Computed values

crystal & method & remark & [1-100] diffusion activation energy, migration plus any defect formation [eV] & [11-2-3] diffusion activation energy, migration plus any defect formation [eV] & change in diffusion activation energy from bulk to boundary (direction of lowest activation energy) [eV] & E$_a$,gb(min) − E$_a$,bulk + ΔE$_{seg}$ [eV] \\
\hline
Ag diffusion along the [1-100] symmetric tilt boundary with a (11-22) boundary plane in hcp Ru & RPBE & the same calculation in r2SCAN missed its lab check & 3.77 & 3.29 & -1.16 & -1.61 \\